| compound | system | functional | remark | ⁷¹Ga quadrupole coupling constant (C_Q) [MHz] |
|---|---|---|---|---|
| InGaZnO₄ (amorphous, low density, 5.53 g/cm³) | Ga atom (bonded to 4 O; 3.63 Å from the defect) at an O vacancy (charge 0; the missing O was bonded to 1 In, 1 Ga and 2 Zn; nearest metals In at 1.9 Å, Zn at 2.0 Å, Zn at 2.2 Å, Ga at 2.3 Å and Zn at 3.6 Å) | HSE06 on r2SCAN geometries | such values missed their lab check; a learned potential made the glass | -27.5 |